Al4PAs2Sb (I-42m) was studied in hybrid DFT (HSE06), where its lowest zone-centre optic mode frequency (negative when imaginary) equals 96.05 cm-1.
Within WC, In2Mg6N (Fm-3m) is found to have a lowest zone-centre optic mode frequency (negative when imaginary) of 86.64 cm-1.